| Compound | Symmetry | Case | Method | Remark | Result |
|---|---|---|---|---|---|
| SnTe$_5$ | - | (100)-oriented slab, roughly 11 Å in thickness, outermost Te sites occupied by Se | HSEsol+SOC | - | calculated E$_g$ 0.00 eV |
| cubic Laves phase NbCr$_2$ | - | In-on-Cr substitution (InCr), 1 in every 16 substituted | r²SCAN | - | a-axis length 6.976 Å; mean dopant–neighbour distance over the 6 closest atoms 2.625 Å; ΔV$_{atom}$/V$_{atom}$ 2.707 % |
| D03 Fe3Ga | Fm-3m | Au substituting for Fe (next to 4 Fe and 4 Ga), 1 in 24 | rVV10 | - | density of states within about 0.4 eV of the Fermi energy 0.932 states/eV per atom; degree of spin polarisation around E$_F$ -32.19 %; M$_{tot}$ per cell 47.25 μ_B; largest local magnetic moment (spin contribution) 2.409 μ_B |
| Hf$_5$In$_3$(1 1 0) surface | P4/mmm | 4.3 Å thick film | GGA-PBEsol | doubtful | density of states within about 0.2 eV of the Fermi energy 1.272 states/eV per atom |
| Ca3Pd2 | R-3 | La substituting for Ca (14-fold site), 1 in 18 | HSE | - | substitutional energy -0.24 eV |
| RuIr$_2$Co(1 0 0) surface | I4/mmm | 7.5 Å thick film | GGA-PBEsol | doubtful | work function φ 5.31 eV |
| L12 Ag$_3$In | - | Pt-on-In substitution (PtIn), 1 in every 8 substituted | HSE | - | density of states within about 0.4 eV of the Fermi energy 0.256 states/eV per atom |
| Sr2SnO4 | P42/ncm | - | r²SCAN+D3(BJ)-ATM | - | formation enthalpy -2.70 eV atom⁻¹ |